Crystal & Symmetry & System & Theory & Remark & Substitutional energy [eV] \\
\hline
δ-AuSn & - & $\mathrm{Cd_{Au}}$ defect, sublattice concentration 1/16 & r2SCAN & - & 0.50 \\
orthorhombic MgB$_7$ & Imma, #74 & $\mathrm{Ba_{Mg}}$ defect (12-fold site), sublattice concentration 1/4 & PBEsol & - & 6.89 \\
rock-salt InTe & - & $\mathrm{Cu_{In}}$ defect, sublattice concentration 1/16 & PBEsol & doubtful & 0.74 \\
RbSO2H & C2/m & Se substituting for O (site 2 of 3), 1 in 16 & HSE06 & doubtful: the cell isn't fully relaxed & 3.46 \\
triclinic Zn$_2$BiVO$_6$ & P-1, #2 & $\mathrm{Ge_{Bi}}$ defect, sublattice concentration 1/4 & HSE06 & - & 0.69 \\
orthorhombic Ba$_2$Mg$_4$In$_3$Ga & C222, #21 & $\mathrm{Ag_{In}}$ defect (5-fold site), sublattice concentration 1/9 & PBEsol & - & 0.30 \\
tetragonal PdNiGe & P4/nmm, #129 & $\mathrm{As_{Ni}}$ defect, sublattice concentration 1/8 & N12 & doubtful: it includes the strain energy of another functional's geometry & 3.02 \\
monoclinic LaZrTaN$_3$ & P2$_1$/m, #11 & $\mathrm{P_{N}}$ defect (4-fold site), sublattice concentration 1/12 & r²SCAN+SOC & doubtful: it includes the strain energy of another functional's geometry & 2.43 \\
trigonal InAl$_5$N$_3$P$_3$ & P3m1, #156 & $\mathrm{O_{N}}$ defect (site 1 of 3), sublattice concentration 1/12 & PBEsol & - & -1.73 \\
rhombohedral In$_4$Ga$_3$P$_6$As & R3m, #160 & $\mathrm{Sb_{P}}$ defect (site 1 of 6), sublattice concentration 1/18 & rVV10 & doubtful: it includes the strain energy of another functional's geometry & 0.34 \\
tetragonal IrRhNi$_2$ & I-4m2, #119 & $\mathrm{Au_{Rh}}$ defect, sublattice concentration 1/9 & PET-OMAD-S (machine-learned potential) & - & 1.02 \\
L10 AuCu & - & vanadium dopant on a copper site, sublattice concentration 1/16 & vdW-DF2 & doubtful: it includes the strain energy of another functional's geometry & 0.32 \\
monoclinic Ag$_2$InSe$_2$S & Cc, #9 & $\mathrm{Sn_{In}}$ defect, sublattice concentration 1/6 & SevenNet-l3i5 (machine-learned potential) & - & -0.24 \\
CuPt-type PdAg & - & $\mathrm{In_{Pd}}$ defect, sublattice concentration 1/16 & SOGGA & doubtful & -1.16 \\
tetragonal CsFeF$_4$ & P4/nmm, #129 & $\mathrm{Ra_{Cs}}$ defect (site 2 of 2), sublattice concentration 1/4 & SCAN & not the ground state; doubtful: it includes the strain energy of another functional's geometry & -3.19 \\
tetragonal RhSn$_2$ & I4/mcm, #140 & $\mathrm{Si_{Rh}}$ defect, sublattice concentration 1/8 & HSE06 & doubtful & 2.84 \\